diffusion of the Mo vacancy along the (112)[1-10] symmetric tilt grain boundary in C11b MoSi2; PBEsol (remark: not checked against measurements); E<sub>seg</sub> relative to the same defect in bulk MoSi<sub>2</sub> (negative = bound): -1.01 eV